DFT results

formula, space group, case, theory, remark, result
C8HfSi3W4, No. 156, (0001)-plane biaxial strain: +1.5%, HSE06, -, density of states within about 0.4 eV of the Fermi level 0.329 states/eV per atom
ordered Ba0.5Ca0.5RuO3, No. 31, under 7.5 GPa, r2SCAN, -, density of states within about 0.4 eV of the Fermi level 0.786 states/eV per atom
AuV, No. 166, -, RPA@PBEsol, doubtful: it includes the strain energy of another functional's geometry, formation energy 0.12 eV per atom
Ag5CuNi4, No. 123, -, MACE-MPA-0 (machine-learned potential), -, lowest optical phonon at the zone centre (negative if imaginary) 44.78 cm⁻¹
BiCFN2, No. 63, -, MS1, -, electron effective mass 0.56 electron masses
Ti2Rh4NiPd, Cmmm, -, SCAN+rVV10, -, calculated band gap 0.00 eV
tungsten(IV) oxide (WO2), No. 225, -, PBEsol, -, density of states within about 0.2 eV of the Fermi level 1.419 states/eV per atom; mean Fermi velocity 2.094 10⁵ m/s; shear modulus (Hill average) 45.57 GPa; Young's modulus (Hill average) 130.7 GPa; elastic constant C11 351.4 GPa; elastic constant C12 316.1 GPa
RuNiGe2Si2, R-3m, -, WC, -, density of states within about 0.2 eV of the Fermi level 0.404 states/eV per atom